Simulation summary

Compound; Space group; Case; Theory; Remark; Result
amorphous HfO2 with 6.7 OH per nm²; -; reaction WCl5 → WCl4* + Cl*, 1.19 nm² cell; r2SCAN+rVV10; "this method missed its lab check on barriers; a higher saddle may lie on the way; includes a rearrangement of the surface; one patch of a glass that a learned potential made; other bonds change too"; reaction barrier from the adsorbed state 0.38 eV
aqueous cleavage of the Si-Si bond of Si(OH)-Si at a corner of a ten-atom cage cut from silicon and capped with H, as on a (111) face (a cluster model of silicon) by F⁻; -; 3 further explicit waters, etchant at 1 mol/L, associative path; LC-ωPBE-D3(BJ)/SMD//B3LYP-D4; this method missed its lab check; "Gibbs free energy barrier at 25 °C (largest rise from the reactants or any preceding minimum) 90.7 kJ mol⁻¹; log10 of the Eyring rate constant per bond (s⁻¹) at 25 °C and 1 M etchant -3.1"
TlCu2S2; I4/mmm; r2SCAN structure; HSE06 + Boltzmann transport with a constant mean free path; not checked against measurements; "transverse orbital magnetoresistance Δρ/ρ at Bλ = 100 T nm (averaged over three axes) 0.77 %; transverse orbital magnetoresistance Δρ/ρ at Bλ = 1000 T nm (averaged over three axes) 34 %; three-axis-averaged longitudinal orbital magnetoresistance at Bλ = 100 T·nm 0.44 %; three-axis-averaged longitudinal orbital magnetoresistance at Bλ = 1000 T·nm 17 %"
single titanium solute atom on a substitutional site 4.4 Å below the (110) surface of tungsten; -; -; BEEF-vdW on rescaled rev-vdW-DF2 geometries; the same calculation in rev-vdW-DF2 missed its lab check on pure metals; ΔE_sub (Ti from Ti(s), W to W(s)) -0.80 eV
isolated neutral Au–Pb atom pair; -; lowest electronic state found, positive if the Pb end is positive; scalar-relativistic r2SCAN; -; "dipole moment with the atoms 0.45 Å apart -0.38 D; dipole moment with the atoms 0.5 Å apart 0.77 D; dipole moment with the atoms 0.6 Å apart 1.43 D; dipole moment with the atoms 0.7 Å apart 1.54 D; dipole moment with the atoms 0.8 Å apart 1.62 D; dipole moment with the atoms 0.9 Å apart 1.62 D"
glassy phosphosilicate network of composition Si32P4O74 with 0.125 P atoms per Si; -; one Kr atom, at one cell's lowest site, centred 3.29 Å from the nearest atom of the undisturbed glass, closest contact Kr to O 3.32 Å; r2SCAN on r2SCAN+rVV10 geometries; "not checked against measurements; the glass is a bond-switching model"; insertion energy (from the gas phase, negative when bound) -0.08 eV
amorphous SiO2 surface bearing 4.1 OH per square nanometer; -; etch step (*O)3SiF + CF4(g) → (*O)2SiF2 + *OCF3 (CF4 breaking the Si-O back bond), at the Si that starts bonded to F at 1.56, O at 1.61, O at 1.62 and O at 1.63 Å, whose 1.63 Å bond breaks, 1.45 nm² cell; transition-state theory on HSE06-D3(BJ)//r2SCAN+rVV10 with a ωB97M-V cluster correction; "r2SCAN+rVV10 missed its lab check on barriers; one patch of a glass that a learned potential made; one site of one small amorphous model; the surface is metastable, as it has a lower form"; "log10 of the rate of passage through the TS in s⁻¹ per free site from the gas-phase reactant at 1 Torr and 25 °C -43.9; log10 of the rate of passage through the TS in s⁻¹ per free site from the gas-phase reactant at 1 Torr and 250 °C -24.1; log10 of the rate of passage through the TS in s⁻¹ per free site from the gas-phase reactant at 1 Torr and 600 °C -13.3; base-10 logarithm of the first-order rate constant in s⁻¹ for reaction of the adsorbed reactant at 25 °C -41.9; base-10 logarithm of the first-order rate constant in s⁻¹ for reaction of the adsorbed reactant at 250 °C -18.8; base-10 logarithm of the first-order rate constant in s⁻¹ for reaction of the adsorbed reactant at 600 °C -6.5"
silicon-I; -; N(Si)–S(Si) pair, charge 0, C3v symmetry; PBEsol at r2SCAN's lattice; -; "average N–Si bond length (3 bonds of the defect N, 64-site supercell, single k-point) 1.830 Å; average S–Si bond length (3 bonds of the defect S, 64-site supercell, single k-point) 2.314 Å"
amorphous phase of InGaZnO4 (270 K/ps quench); -; "H atom (neighbours Zn at 1.64 Å (which has 3 O), In at 2.06 Å (5 O); nearest O at 2.58 and 2.62 Å) at interstitial H (charge -1; as H on metal; nearest metals Zn at 1.6 Å, In at 2.1 Å, Ga at 2.3 Å, Ga at 2.9 Å and Ga at 3.0 Å)"; r2SCAN; "such values missed their lab check, which had only other elements; a learned potential made the glass; usually not the lowest form at this charge"; "²H quadrupole coupling C_Q (eQV_zz/h) 0.059 MHz; EFG asymmetry parameter η 0.25"
bcc molybdenum; -; point defect Si(Mo); r2SCAN; the same calculation in PBEsol missed its lab check; triply degenerate eigenvalue of the elastic dipole tensor (> 0 for dilatation of the crystal) -6.1 eV
an extra Au atom in amorphous Cu50Ta50; -; relaxed from the largest voids, mean over sites; r2SCAN; "not checked against measurements; a learned potential made the glass"; "E_sol (ref. bulk Au) 0.26 eV; E_sol(TS) of the lowest-barrier hop, ref. bulk Au 1.64 eV"
gaseous PHEt⁺; -; singlet, rearranged, cation of: ethylhydridophosphorus; ωB97X-D3(BJ); -; vibrational zero-point energy 2.018 eV
a-InGaZnO (In:Ga:Zn = 1:1:2); -; O atom (bonded to 1 In, 2 Ga and 1 Zn at 1.89 to 2.26 Å), defect-free, quenched sample 2; HSE06 on r2SCAN geometries; "such values missed their lab check; a learned potential made the glass"; nuclear quadrupole coupling constant C_Q of ¹⁷O 3.23 MHz
gaseous WO(OMe)2; -; name: dimethoxooxotungsten; ωB97X-D3(BJ); -; vibrational zero-point energy 2.373 eV
gas-phase electron-impact dissociative ionization BH(NH3) + e⁻ → NH3⁺ + BH + 2e⁻; -; -; PBE0-D3(BJ)//ωB97X-D3(BJ); "not checked against measurements; a ground state's spin is unsure"; thermochemical onset at 0 K 10.87 eV
bare TiN(100) surface; -; "WF6 adsorbed on a full inhibitor layer of aniline (bound by aniline → C6H6N* + ½ H2; 4.5 per nm²), less one molecule per cell,, 1.78 nm² cell"; rev-vdW-DF2//r2SCAN+rVV10; "not checked against measurements; it binds more strongly between the inhibitors; the adsorbed precursor is ionized, so this holds only at about one per cell"; ΔE_ads for the molecularly adsorbed state (negative = stable) -0.61 eV
reaction 3 Ir(acac)3(g) + 7/2 H2(g) + 5 SiH4(g) → Ir3Si5(s) + 9 CH3CHCH2(g) + 9 CH2CO(g) + 9 H2O(g); -; acac: acetylacetonate; ωB97M(2) with measured sublimation enthalpies and rev-vdW-DF2's formation energy of the solid; the same calculation in ωB97M-V missed its lab check; change in enthalpy on reaction, ΔH, at 298 K 3.89 eV
electron-attachment-induced cleavage of vapor-phase MnI(CO) into neutral Mn(CO) and the atomic iodine anion; -; -; r2SCAN-D4//ωB97X-D3(BJ); "not checked against measurements; a ligand is only loosely held, with no true bond"; thermochemical onset at 0 K 0.77 eV
gas-phase reaction SnH3Et → SnH4 + C2H4; -; -; transition-state theory on PBE0-D3(BJ); not checked against measurements; "log10 k∞ (s⁻¹) at 200 °C -25.0; log10 k∞ (s⁻¹) at 300 °C -18.3; log10 k∞ (s⁻¹) at 400 °C -13.6"
P42/mnm phase of SnO2 containing 1.1×10²¹ hydrogen atoms per cm³ in place of 2.08% of its oxygen atoms; -; periodic array of neutral dopants, at the undoped r2SCAN lattice, no spin-orbit coupling; TASK on r2SCAN geometries; "the same calculation in HSE06 missed its lab check; the mass is rough, as the band is strongly mixed"; "electron optical mass 0.607 mₑ; bare plasma frequency ωp 1.62 eV"
4H-silicon carbide; -; P(C)–V(C) pair, 4H polytype, charge 0, spin 1/2, on the hexagonal site of C and the quasi-cubic site of C, about Cs symmetry, nucleus: C with 4 Si at 1.88 to 1.92 Å, 1.92 Å from the atom with the most spin, mean of 2 alike; HSE06; this charge is never the stable one; "principal ¹³C hyperfine coupling constant of smallest magnitude 26.6 MHz; ¹³C hyperfine principal value A2 (intermediate in magnitude) 27.0 MHz; principal ¹³C hyperfine coupling constant of largest magnitude 48.6 MHz; core-polarization correction to the ¹³C Fermi-contact hyperfine coupling -7.48 MHz"
single Cd atom on freestanding 1H-WSe2 monolayer with one Se vacancy in the top Se layer; -; where it lands from above; r2SCAN+rVV10; this method missed its lab check; z − z_mid, with z_mid the mid-plane of the sheet 2.00 Å
gas-phase reaction Zn(hmds)2 → Zn(hmds) + hmds; -; hmds: bis(trimethylsilyl)amido; a collision-limit estimate on PBE0-D3(BJ); not checked against measurements; "upper bound on log10(k∞/s⁻¹) at 200 °C -21.9; upper bound on log10(k∞/s⁻¹) at 300 °C -14.3; upper bound on log10(k∞/s⁻¹) at 400 °C -9.0"
H at the (11-22)[1-100] symmetric tilt grain boundary of hcp Ru; -; one solute atom per 0.95 nm²; RPBE; the same calculation in r2SCAN missed its lab check; E_seg at the most stable segregation site, relative to an interstitial site in bulk Ru (negative if bound) -0.10 eV
an isolated pair of neutral C and Mn atoms; -; lowest electronic state found, classical scattering by the repulsive part of the potential, by centre-of-mass energy; scalar-relativistic PBE0; not checked against measurements; "transport cross section at 100 eV 1.81 Å²; transport cross section at 300 eV 1.06 Å²; transport cross section at 1000 eV 0.486 Å²; transport cross section at 3000 eV 0.197 Å²"
Mo3Si; Pm-3n; randomly placed Mo atoms on Si sites, 12.0 per 100 lattice sites, or 48% of the Si sites; PBEsol; -; g(EF), electronic density of states per atom at the Fermi level 0.64 states/(eV atom)
SiO2/Si(110) structure after nitridation; -; "Si atom (bonded to 1 N at 1.77 Å and 3 Si at 2.34 to 2.45 Å; 0.7 Å into the Si from the interface) in a stack"; HSE06 ΔSCF; "atoms' shifts narrowly missed their lab check; one small model of the interface; the frozen core made Si's shifts 12% too large in test molecules"; ΔBE(Si 2p) vs. the mean in the Si interior 0.86 eV
wurtzite indium nitride; P6_3mc, no. 186; point defect F(N), charge +2, no free-carrier scattering, 1e20 defects/cm³; PBEsol (partly with r2SCAN force constants) + T-matrix and Boltzmann transport; "the same calculation in r2SCAN missed its lab check on dopants that give free carriers; the host's gap nearly or wholly closes in this functional"; "average defect scattering rate of 0.5 THz phonons from mass contrast alone 4e-05 ns⁻¹; average defect scattering rate of 1 THz phonons from mass contrast alone 0.00063 ns⁻¹; average defect scattering rate of 1.5 THz phonons from mass contrast alone 0.0032 ns⁻¹; average defect scattering rate of 2 THz phonons from mass contrast alone 0.011 ns⁻¹; average defect scattering rate of 3 THz phonons from mass contrast alone 0.059 ns⁻¹; average defect scattering rate of 4 THz phonons from mass contrast alone 0.039 ns⁻¹"
bond cleavage in adsorbed SiHF yielding SiH* + F* on the Mo/Si termination of tetragonal MoSi2(110); -; -; harmonic transition-state theory on rev-vdW-DF2; this method missed its lab check on barriers; "log10(kf/s⁻¹) at 200 °C 4.2; log10(kf/s⁻¹) at 300 °C 5.7; log10(kf/s⁻¹) at 400 °C 6.8; log₁₀(k_−1/s⁻¹), reverse step, per site with θ = 1 for each reacting adsorbate, T = 300 °C 7.8"
amorphous Al2O3 surface bearing 7.2 OH groups per nm²; -; reaction PH3 → PH2* + H*, 1.11 nm² cell, gas at 10 Pa; transition-state theory on optB88-vdW//r2SCAN+rVV10; "r2SCAN+rVV10 missed its lab check on sticking probabilities; includes a surface proton's move; one patch of a glass that a learned potential made; the slab has a lower form; with estimated vibrations"; lg(k/s⁻¹) for the reaction starting from the adsorbed state, 250 °C -9.1
rock-salt magnesium oxide; -; B(Mg)–F(O) pair, charge +1, Cs symmetry, local vibrational mode: the 3rd highest of 3; PBEsol at r2SCAN's lattice; its lab check passed, but had no case like this; harmonic wavenumber 787 cm⁻¹
reaction of HF with Si(OSiH3)3–OH (model compound for SiO2) that cleaves the Si–O linkage in aqueous solution; -; 3 further explicit waters, etchant at 1 mol/L, associative path; r2SCAN-D4/SMD//B3LYP-D4; this method missed its lab check; ΔG of the product complex vs. separated reactants (25 °C) 13.5 kJ mol⁻¹